Calculated properties

Calculations on In2(C2O4)3·6H2O (space group P2_1/c) with r2SCAN+rVV10 yield an average Bader volume of In of 11.4 Å3, an average Bader volume of H of 1.7 Å3, an average Bader volume of C of 4.7 Å3 and an average Bader volume of O of 15.7 Å3.

Calculations on NaPu(CO3)2 (space group Pmc2_1) with r²SCAN yield an electron mass parallel to the b-axis of 29 mₑ and a m_e* along c of 32 mₑ.

With r²SCAN, we obtain for Rb2MnFeH6 (space group P-3m1) a basal-plane hole effective mass of 23 mₑ and a hole effective mass along [001] of 3.9 mₑ.

With r²SCAN, we obtain for PuBO3 (space group P2_1/m) a magnetisation μ_0M of 0.96 T.